DFT results

tetragonal CsO2 [I4/mmm] (at 1 GPa) was studied in PBE, where its lattice constant a equals 4.384 Å, its lattice constant c equals 7.249 Å, its density equals 3.930 g/cm³, its mean distance to the nearest neighbour equals 1.883 Å, its shortest distance from Cs to its first shell of neighbours equals 2.949 Å and its longest distance from Cs to its first shell of neighbours equals 3.173 Å. Experimentally, CsO2 (I4/mmm) at ambient pressure has a density of 3.77 g/cm³ (292 K, pycnometry in toluene). Experimentally, CsO2 (tetragonal, I4/mmm) at ambient pressure has a = 6.293 Å.
MoPtNiAl3 [Amm2, No. 38] (-1.2% uniaxial strain parallel to [100]) was studied in r2SCAN, where its lattice constant a equals 3.438 Å, its lattice constant b equals 3.931 Å, its lattice constant c equals 12.23 Å, its density equals 8.655 g/cm³, its mean distance to the nearest neighbour equals 2.596 Å and its shortest distance from Mo to its first shell of neighbours equals 2.611 Å.
Within PBE+U, MnAs2PO9 [C2/c] is found to have a lattice constant a of 14.01 Å, a lattice constant b of 6.638 Å, a lattice constant c of 10.09 Å and a β of the conventional cell of 129.4 °.
Ti3CrCN3 [Cm, No. 8] was studied in r2SCAN, where its lattice constant a equals 9.909 Å, its lattice constant b equals 3.003 Å, its lattice constant c equals 5.169 Å, its density equals 5.477 g/cm³, its mean distance to the nearest neighbour equals 2.078 Å and its β of the conventional cell equals 100.3 °.
Pt3PdSi4 [Pm, No. 6] was studied in LDA, where its lattice constant a equals 5.539 Å, its lattice constant b equals 3.571 Å, its lattice constant c equals 5.927 Å, its density equals 11.39 g/cm³, its mean distance to the nearest neighbour equals 2.413 Å and its β of the conventional cell equals 90.10 °.
Within rev-vdW-DF2, AuBiH4 [Cmmm, No. 65] (3 GPa) is found to have a lattice constant a of 6.524 Å, a lattice constant b of 7.199 Å, a lattice constant c of 3.149 Å, a density of 9.207 g/cm³, a mean distance to the nearest neighbour of 1.861 Å and a shortest distance from Au to its first shell of neighbours of 1.720 Å.
Within LDA, NiCuAl6 [P-6m2] (at 12 GPa) is found to have a lattice constant a of 4.099 Å, a lattice constant c of 7.260 Å, a density of 4.465 g/cm³, a mean distance to the nearest neighbour of 2.360 Å, a shortest distance from Ni to its first shell of neighbours of 2.345 Å and a longest distance from Ni to its first shell of neighbours of 2.680 Å.
Within PBE+D3(BJ), GaAlO3 [R3m, No. 160] (-1% uniaxial strain parallel to [1-100]) is found to have a lattice constant a of 2.999 Å, a lattice constant c of 19.86 Å, a density of 4.629 g/cm³, a mean distance to the nearest neighbour of 1.853 Å, a shortest distance from Ga to its first shell of neighbours of 1.837 Å and a longest distance from Ga to its first shell of neighbours of 1.839 Å.